DFT results

Ag2 Cr3 S8 Sb1 (R-3m, No. 166)
functional: r²SCAN
Bader partial charge averaged over Ag sites: 0.46 e
Bader partial charge averaged over Cr sites: 1.42 e
Bader partial charge averaged over Sb sites: 1.67 e
Bader partial charge averaged over S sites: -0.86 e

divanadium hydride (I41/amd, No. 141)
functional: r²SCAN
reflection dip wavelength λ_dip: 580 nm
dip reflectance: 53 %

Ca2 Ga1 Ir2 Zn3 (Cm, No. 8)
functional: r²SCAN
EFG Vzz (Ga): 4.71 ×10²¹ V/m²
Ga quadrupolar asymmetry parameter ηQ: 0.36
magnitude of CQ(Ga): 19.5 MHz
highest pure quadrupole resonance frequency of gallium: 9.94 MHz

Ba1 Bi2 In3 (C2/m, No. 12)
functional: r2SCAN+rVV10
V/N: 32.3 A^3/atom

Ag1 C1 Sc2 Y1 (P4/mmm, No. 123)
functional: r²SCAN
interband imaginary permittivity ε″ at 3 eV: 11
interband imaginary permittivity ε″ at 5 eV: 8.3

Hf1 Ta1 Zr14 (Amm2, No. 38)
functional: r²SCAN
resistivity–mean free path product along the worst axis: 27.5 ×10⁻¹⁶ Ω m²

alpha-VTeO4 (P21/c)
functional: HSE
highest V on-site moment magnitude within atom-centered spheres: 0.70 μ_B

CsRu(PO4)2 (P-3)
functional: r²SCAN
largest sphere-integrated spin magnetisation: 1.49 μ_B

ScMg2Ir (Cmcm)
functional: r²SCAN
calculated band gap: 0.00 eV

C9H14O2 (P21, No. 4)
functional: r2SCAN+rVV10
distance to the convex hull: 128 meV atom⁻¹
cohesive energy Ec: 4.57 eV atom⁻¹
D_calc: 1.29 g/cm3

Ba6 Ca1 Sr1 (Amm2, No. 38)
functional: r²SCAN
nearest-neighbour Sr–Ca distance: 4.22 Å
nearest-neighbour Ba–Ca distance: 4.23 Å
nearest-neighbour Ba–Ba distance: 4.25 Å

Ag1 Au2 In1 Sr1 (I-4m2, No. 119)
functional: r²SCAN
unscreened Drude plasma energy: 5.40 eV
smallest principal Drude plasma energy ħω_p: 5.01 eV
plasmonic figure of merit −ε′/ε″ at 633 nm: 1.4
solar absorptance αs (opaque): 29 %
luminous transmittance of a 10 nm thick film: 38 %
width of the photon-energy range with hyperbolic dispersion: 0.00 eV

Yb2In (Pnma)
functional: r²SCAN
interband imaginary permittivity ε″ at 0.5 eV: 60
interband imaginary permittivity ε″ at 0.75 eV: 33
interband imaginary permittivity ε″ at 1 eV: 30
interband imaginary permittivity ε″ at 1.25 eV: 29
interband imaginary permittivity ε″ at 1.5 eV: 23
interband imaginary permittivity ε″ at 2 eV: 18

Np1 O4 Rb2 Sr1 (P2/m, No. 10)
functional: r²SCAN
V/N: 18.7 A^3/atom

Bi1 Ca2 Cr1 O6 (P21/m, No. 11)
functional: r2SCAN+U
mh* (8° from c): 4.7 mₑ
hole mass 8° off the bc-plane normal: 17 mₑ
effective mass of holes in the b direction: 25 mₑ

Au1 Pr1 Sn1 (P63/mmc, No. 194)
functional: r²SCAN
unscreened Drude plasma energy: 2.39 eV
smallest principal Drude plasma energy ħω_p: 1.59 eV
lowest volume plasmon energy Ep: 12.18 eV
plasmonic figure of merit −ε′/ε″ at 633 nm: 0.17
solar absorptance αs (opaque): 47 %
luminous transmittance of a 10 nm thick film: 34 %

Cu4 Ni1 Zn15 (P4/mmm, No. 123)
functional: r²SCAN
interband imaginary permittivity ε″ at 0.5 eV: 46
interband imaginary permittivity ε″ at 0.75 eV: 13
interband imaginary permittivity ε″ at 1 eV: 8.0
interband imaginary permittivity ε″ at 1.25 eV: 22
interband imaginary permittivity ε″ at 1.5 eV: 29
interband imaginary permittivity ε″ at 2 eV: 19

CoC6O2N6H8 (C2/m, No. 12)
functional: r2SCAN+rVV10
mean Co spin moment together with the spin it induces in its surroundings: 3 μ_B

Bi2 Ga1 Mg1 (P4/mmm, No. 123)
functional: r2SCAN+rVV10
density of states at the Fermi energy including spin-orbit interaction: 0.56 per eV per atom

Al1 Mg30 Ni1 O32 (P4/mmm, No. 123)
functional: r2SCAN+U
mean Bader atomic volume of magnesium: 4.5 Å3
mean Bader atomic volume of nickel: 10.9 Å3
mean Bader atomic volume of aluminum: 3.2 Å3
mean Bader atomic volume of oxygen: 13.9 Å3

Zr3Pd2In (P4/mmm)
functional: r²SCAN
Bader partial charge averaged over Zr sites: 1.28 e
Bader partial charge averaged over Pd sites: -1.45 e
Bader partial charge averaged over In sites: -0.94 e

Bi1 Sn1 Zr1 (P4/nmm, No. 129)
functional: r2SCAN+rVV10
absorption cross section per particle volume (C_abs/V) for a small sphere immersed in water, 400 to 700 nm: 8.8 μm²/μm³
absorption cross section per particle volume (C_abs/V) for a small sphere immersed in water, 700 to 1350 nm: 5.2 μm²/μm³

Au2 Ca1 Ge1 S4 (I222, No. 23)
functional: r2SCAN+rVV10
EFG Vzz (Ca): -3.53 ×10²¹ V/m²
Ca quadrupolar asymmetry parameter ηQ: 0.17
magnitude of CQ(Ca): 3.48 MHz
highest pure quadrupole resonance frequency of calcium: 0.743 MHz
EFG Vzz (Ge): -0.57 ×10²¹ V/m²
Ge quadrupolar asymmetry parameter ηQ: 0.88

Cd1 Sc1 Sn1 (Cmmm, No. 65)
functional: r²SCAN
EFG Vzz (Sc): 0.45 ×10²¹ V/m²
Sc quadrupolar asymmetry parameter ηQ: 0.13
magnitude of CQ(Sc): 2.40 MHz
highest pure quadrupole resonance frequency of scandium: 0.514 MHz
EFG Vzz (Sn): 20.9 ×10²¹ V/m²
Sn quadrupolar asymmetry parameter ηQ: 0.46